According to GFN1-xTB (tight binding), ordered Ga₀.₅Al₀.₅As (Cm) (-1% (001) biaxial strain) has an energy relative to the unstrained structure of 1.466 meV atom⁻¹ and an average of the two in-plane principal stresses (tension taken as positive) of -1.047 GPa.
At the PET-MAD-S 1.6 (machine-learned potential) level, Nb₂Ti₆Si₇Ge (Pmmm) (+1.5% [100]/[010] shear strain) shows an energy relative to the unstrained structure of 0.572 meV atom⁻¹ and a σ_shear of 0.796 GPa.